First-principles data

Randomly distributed C interstitials in CoAl (Pm-3m) (11.8 per 100 lattice sites, begun with parallel moments) was studied in PBEsol (remark: a cell changed shape, which a film might not allow; not fully relaxed), where its mean size of an atom's magnetic moment equals 0.15 μB and its largest size of an atom's magnetic moment equals 0.79 μB.